Compound, System, Theory, Mo-Cl distance in the transition state (breaking bond) [Å], Magnitude of the transition state's imaginary frequency (rigid slab) [cm-1], Net Bader charge on the adsorbate in the transition state [e], Zero-point correction to the forward barrier [eV]
MoO(NH3)Cl4* → MoO(NH3)Cl3* + Cl* on the Mo/N-terminated β-Mo2N(001) surface, -, rev-vdW-DF2, 3.10, 89, -2.21, -0.01
elementary step MoO2Cl2* → MoO2Cl* + Cl* on Zn-covered Mo(110) with 14.3 preadsorbed Zn atoms per nm², 1.12 nm² cell, rev-vdW-DF2, 3.12, 69, -1.10, -0.01